PdNiFe<sub>2</sub> (#123)
functional: SevenNet-0 (machine-learned potential)
c<sub>44</sub>: 78.58 GPa
Poisson's ratio (Voigt–Reuss–Hill average): 0.357
longitudinal wave speed c<sub>L</sub> in a polycrystal: 4.343 km s⁻¹
transverse wave speed c<sub>T</sub> in a polycrystalline solid: 2.047 km s⁻¹
θ<sub>D</sub>^el: 296.6 K

Pd<sub>2</sub>Nb<sub>5</sub> (#139)
functional: MACE-MPA-0 (machine-learned potential)
c<sub>44</sub>: 40.63 GPa
Poisson's ratio (Voigt–Reuss–Hill average): 0.373
longitudinal wave speed c<sub>L</sub> in a polycrystal: 5.220 km s⁻¹
transverse wave speed c<sub>T</sub> in a polycrystalline solid: 2.347 km s⁻¹
θ<sub>D</sub>^el: 304.7 K

HgZn<sub>2</sub>S<sub>2</sub>Te (#119)
functional: PET-OMat-S (machine-learned potential)
c<sub>44</sub>: 30.77 GPa
Poisson's ratio (Voigt–Reuss–Hill average): 0.312
longitudinal wave speed c<sub>L</sub> in a polycrystal: 3.776 km s⁻¹
transverse wave speed c<sub>T</sub> in a polycrystalline solid: 1.974 km s⁻¹
θ<sub>D</sub>^el: 223.7 K

Mg2PdH4 (I4/mmm)
functional: PET-MAD-S 1.6 (machine-learned potential)
c<sub>44</sub>: 41.94 GPa
Poisson's ratio (Voigt–Reuss–Hill average): 0.230
longitudinal wave speed c<sub>L</sub> in a polycrystal: 5.678 km s⁻¹
transverse wave speed c<sub>T</sub> in a polycrystalline solid: 3.362 km s⁻¹
θ<sub>D</sub>^el: 532.2 K

Al<sub>3</sub>Se<sub>2</sub>S (#156), 3 GPa
functional: PET-OMat-S+D3(BJ) (machine-learned potential)
c<sub>44</sub>: 17.81 GPa
Poisson's ratio (Voigt–Reuss–Hill average): 0.295

SnNa<sub>2</sub>MgTe<sub>4</sub> (#82)
functional: PET-OMat-S (machine-learned potential)
remark: doubtful: it relaxed to a cell whose proportions differ from the given one's by over 8%
c<sub>44</sub>: 9.14 GPa
Poisson's ratio (Voigt–Reuss–Hill average): 0.360
longitudinal wave speed c<sub>L</sub> in a polycrystal: 2.736 km s⁻¹
transverse wave speed c<sub>T</sub> in a polycrystalline solid: 1.280 km s⁻¹
θ<sub>D</sub>^el: 126.4 K

CrRh6Au (P4/mmm)
functional: SevenNet-l3i5 (machine-learned potential)
c<sub>44</sub>: 89.79 GPa
Poisson's ratio (Voigt–Reuss–Hill average): 0.377
longitudinal wave speed c<sub>L</sub> in a polycrystal: 5.252 km s⁻¹
transverse wave speed c<sub>T</sub> in a polycrystalline solid: 2.336 km s⁻¹
θ<sub>D</sub>^el: 321.8 K

Sc<sub>2</sub>Sr<sub>3</sub>O<sub>5</sub>Te (#123)
functional: SevenNet-l3i5 (machine-learned potential)
c<sub>44</sub>: 29.21 GPa
Poisson's ratio (Voigt–Reuss–Hill average): 0.304
longitudinal wave speed c<sub>L</sub> in a polycrystal: 5.203 km s⁻¹
transverse wave speed c<sub>T</sub> in a polycrystalline solid: 2.759 km s⁻¹
θ<sub>D</sub>^el: 350.7 K

ReMoTa<sub>2</sub> (#225)
functional: GGA-PBEsol
c<sub>44</sub>: 111.0 GPa
Poisson's ratio (Voigt–Reuss–Hill average): 0.303
longitudinal wave speed c<sub>L</sub> in a polycrystal: 5.193 km s⁻¹
transverse wave speed c<sub>T</sub> in a polycrystalline solid: 2.761 km s⁻¹
θ<sub>D</sub>^el: 363.6 K

InAg<sub>3</sub>AuNi (#187)
functional: PET-OMat-S (machine-learned potential)
c<sub>44</sub>: 7.79 GPa
Poisson's ratio (Voigt–Reuss–Hill average): 0.416
longitudinal wave speed c<sub>L</sub> in a polycrystal: 3.341 km s⁻¹
transverse wave speed c<sub>T</sub> in a polycrystalline solid: 1.267 km s⁻¹
θ<sub>D</sub>^el: 165.0 K

KNaMnCl6 (P312)
functional: MACE-MPA-0 (machine-learned potential)
c<sub>44</sub>: 3.20 GPa
Poisson's ratio (Voigt–Reuss–Hill average): 0.296
longitudinal wave speed c<sub>L</sub> in a polycrystal: 2.616 km s⁻¹
transverse wave speed c<sub>T</sub> in a polycrystalline solid: 1.409 km s⁻¹
θ<sub>D</sub>^el: 148.6 K

ZnIr<sub>4</sub>Ca<sub>2</sub>Ge<sub>3</sub> (#115)
functional: PET-OMAD-S (machine-learned potential)
c<sub>44</sub>: 37.62 GPa
Poisson's ratio (Voigt–Reuss–Hill average): 0.370
longitudinal wave speed c<sub>L</sub> in a polycrystal: 4.270 km s⁻¹
transverse wave speed c<sub>T</sub> in a polycrystalline solid: 1.937 km s⁻¹
θ<sub>D</sub>^el: 250.0 K